{"compound": "single C atom inserted into amorphous Ti35Al15N50", "system": "mean of the supercells, without zero-point correction", "method": "r2SCAN meta-GGA", "remark": "not checked against measurements; a most stable site has a host atom moved to another place, and a lower one may have been missed; a site's energy may be too low, if the glass itself settled; the glass itself settled at a site, which makes this unsure; a learned potential made the glass", "solution energy at the most stable site per atom, relative to diamond [eV]": -0.65}
{"compound": "single O atom inserted into amorphous Ni55W45", "system": "in one cell, at the most stable site, with nearby atoms W 2.07, W 2.07, Ni 2.09, W 2.09, W 2.23 Å away, without zero-point energy", "method": "PBEsol on rescaled r2SCAN geometries", "remark": "not checked against measurements; the glass itself settled at a site, which makes this unsure; a most stable site has a host atom moved to another place, and a lower one may have been missed; a learned potential made the glass", "solution energy per atom at the most stable site relative to triplet O2 gas [eV]": -2.22}
{"compound": "single N atom inserted into amorphous Mo2C", "system": "single cell, most stable site, neighbours Mo 1.98, 2.00, 2.10, 2.11, 2.20 Å, no ZPE", "method": "RPBE on rescaled r2SCAN geometries", "remark": "not checked against measurements; a learned potential made the glass", "dissolution energy per atom from gaseous N2 at the most stable site [eV]": -0.62}
{"compound": "single B atom inserted into amorphous WN", "system": "in one cell, at the most stable site, with nearby atoms N 1.45, N 1.47, N 1.48, W 2.50, W 2.69, W 2.82, W 2.92 Å away, without zero-point energy", "method": "r2SCAN meta-GGA", "remark": "not checked against measurements; a most stable site has a host atom moved to another place, and a lower one may have been missed; a learned potential made the glass", "solution energy per solute atom at the energetically preferred site, with respect to α-rhombohedral boron [eV]": -1.44}